Simulation summary

tetragonal ScAl3 (scandium trialuminide) [I4/mmm, no. 139] / DFT (r2SCAN) / optical dielectric constant (real part, 633 nm): 2.1 / ε2 at 633 nm: 32